formula, symmetry, system, observed, theory, result
LiMgAs, F-43m, -, -, DFT (PBEsol), Poisson's ratio (Hill average) 0.196; longitudinal speed of sound in a polycrystal 5.716 km/s; transverse speed of sound in a polycrystal 3.514 km/s; elastic Debye temperature 429.5 K
AlB2-type yttrium diboride, -, at p = 3 GPa, "YB2 (P6/mmm) at ambient pressure: band gap = 0 eV (metallic, no gap)", r2SCAN meta-GGA, theoretical band gap 0.00 eV
rock-salt calcium monosulfide, -, -, -, PBEsol on HSE06 bands + spin-orbit coupling, electron mobility at 300 K (mean over directions) 79.59 cm²/(V s)
NaLi2Sb, Fm-3m, -, -, PBE0@PBE, theoretical band gap 1.83 eV